DFT results

* Ag3Te (space group Pm-3m): OFR2 (remark: doubtful) density of states within about 0.4 eV of the Fermi energy 0.228 states/eV per atom
* Cs2GeF2Cl4 (space group I4/mmm), (100) surface, 7.0 Å film: HSE06 ionization potential (IP) 7.7 eV
* Pd4NiCuSn2 (space group Pmmm, No. 47), neutral Pd antisite on the Sn site, 32-atom cell, from the pure elements: HSE06 (remark: doubtful: it includes the strain energy of another functional's geometry) formation energy E_f 1.1 eV
* Ti2C (space group I41/amd, No. 141), Zn atom occupying a Ti lattice site, 1 in 16: r2SCAN substitution energy 2.4 eV
* Sr4YTe5 (space group I4/m, No. 87), neutral Y antisite on the Te site (next to 4 Sr and 2 Y), 30-atom cell: r2SCAN average outward displacement of the defect's nearest neighbors 0.222 Å, largest displacement of a host atom 0.224 Å
* CaMg2Ti2O7 (space group Imm2, No. 44), neutral interstitial Ti, 24-atom cell, from the pure elements: SevenNet-0 (machine-learned potential) formation energy E_f 1.2 eV
* ordered MoS0.6Se1.4 (space group Cm, No. 8), two-dimensional structure, 2 layers: rVV10 computed minimum vertical band gap 1.380 eV
* Y2Pt3Cu (space group P63/mmc, No. 194): r²SCAN+SOC (remark: doubtful: it includes the strain energy of another functional's geometry) formation energy per atom -1.0 eV atom⁻¹